Calculated properties

Within PBEsol, an isolated Ru adatom on Cu(111) with 25% Ge in the top layer (remark: not checked against measurements; functionals disagree on its spin; the added element's arrangement is assumed) is found to have a hopping diffusion barrier in the easiest direction of 0.366 eV and a barrier for exchange with a surface atom of 0.344 eV.